DFT results

[r2SCAN] SnHfSr₂O₆ in Fm3̄m, #225: calculated Eg (direct) = 4.86 eV, calculated Eg (with SOC) = 4.86 eV
[HSE06] C8H6CrO3 in P21/c: calculated Eg (direct) = 4.82 eV, calculated Eg (with SOC) = 4.82 eV
[HSE06] Ta₄Eu₅O₁₅ in P3̄m1, #164: calculated Eg (direct) = 1.23 eV
[HSE06] HfSc₂Rb₂S₆ in C2/m, #12: calculated Eg (direct) = 3.23 eV, calculated Eg (with SOC) = 2.55 eV, calculated smallest same-k valence-to-conduction gap with SOC = 3.23 eV
[HSE06] UPrBa₂O₆ in I4/m, #87 (remark: 4f levels left out): calculated Eg (direct) = 3.89 eV
[HSE06] C₁₅H₁₅FN₂OS in Cc, #9: calculated Eg (direct) = 3.34 eV, calculated Eg (with SOC) = 3.30 eV
[HSE06] Cu₂EuNaF₈ in I422, #97: calculated Eg (direct) = 4.13 eV
[HSE06] RbYbCoO3 in Cmcm: calculated Eg (direct) = 3.59 eV